According to RPBE, TiSiAs(001) (space group P4/nmm) (slab: large) has an adsorption energy of CO by RPBE of -0.33 eV.
At the RPBE level, ZrWC2(10-14) (space group R-3m) shows an adsorption energy of CO by RPBE of -0.70 eV.
According to RPBE, the (001) surface of Ba2Hg5In (space group Pmmn) (remark: relaxed again to an a axis 8% longer than its try's) has an adsorption energy of CO by RPBE of -0.25 eV.
At the RPBE level, Mg5Hf13N16(001) (space group P2/m) (slab: large) shows an adsorption energy of CO by RPBE of -0.41 eV.
At the RPBE level, the (0001) surface of Ti4Ta2Sn3C4 (space group P-6m2) (slab: large) shows an adsorption energy of CO by RPBE of -0.01 eV.
At the RPBE level, TaNbSnC(0001) (space group P63/mmc) (slab: large) shows an adsorption energy of CO by RPBE of 0.00 eV.
At the RPBE level, PbPr3Mn4O12(001) (space group Pm) shows an adsorption energy of CO by RPBE of -0.04 eV.
At the RPBE level, TlTi6O4N4(001) (space group P21/m) (slab: large) shows an adsorption energy of CO by RPBE of -0.03 eV.
According to RPBE, Cs3Hf6Zr4C5O10(001) (space group Cmcm) (slab: large) has an adsorption energy of CO by RPBE of -0.21 eV.
According to RPBE, Ru2SnP2(001) (space group I4/mmm) has an adsorption energy of CO by RPBE of -0.02 eV, an adsorption energy of COOH by RPBE of -0.23 eV and an adsorption energy of CO less that of COOH by RPBE of 0.21 eV.
According to RPBE, Ta2InC(0001) (space group R-3m) has an adsorption energy of CO by RPBE of -0.01 eV.
According to RPBE, ZrTaN(001) (space group P4/nmm) (slab: large) has an adsorption energy of CO by RPBE of -0.46 eV.
According to RPBE, Ti3WAl2Si6(001) (space group Cm) (slab: large) has an adsorption energy of CO by RPBE of -1.06 eV.
At the RPBE level, Mg6Ni16P7 (space group Fm-3m) (remark: −1.86 eV on another face) shows an adsorption energy of CO by RPBE of -1.54 eV.
At the RPBE level, the (001) surface of InSb-IV (space group Cmcm) (remark: relaxed again to a c axis 6% longer than its try's) shows an adsorption energy of CO by RPBE of -0.02 eV, an adsorption energy of COOH by RPBE of 0.14 eV and an adsorption energy of CO less that of COOH by RPBE of -0.16 eV.
At the RPBE level, Ta3Ga2C2(0001) (space group P-3m1) (slab: large) shows an adsorption energy of CO by RPBE of -0.57 eV.
At the RPBE level, Cu11Hg4Si5Te20(001) (space group I-42m) shows an adsorption energy of CO by RPBE of -0.47 eV.
According to RPBE, PdAg4Au7(0001) (space group P-3m1) has an adsorption energy of CO by RPBE of 0.01 eV, an adsorption energy of COOH by RPBE of 0.24 eV and an adsorption energy of CO less that of COOH by RPBE of -0.23 eV.
According to RPBE, the (110) surface of domeykite (tricopper arsenide) has an adsorption energy of CO by RPBE of -0.90 eV.
According to RPBE, TiPt5Si(001) (space group P4/mmm) has an adsorption energy of CO by RPBE of -0.86 eV.
At the RPBE level, tetragonal iron chromite(211) shows an adsorption energy of CO by RPBE of -1.37 eV.
According to RPBE, Ru4Pt2Ga7(001) (space group I4/mmm) has an adsorption energy of CO by RPBE of -0.56 eV.
At the RPBE level, TiRh2Ga2(0001) (space group P-3m1) shows an adsorption energy of CO by RPBE of -1.13 eV.
According to RPBE, Li3Hf9N11(0001) (space group P63mc) has an adsorption energy of CO by RPBE of -0.38 eV.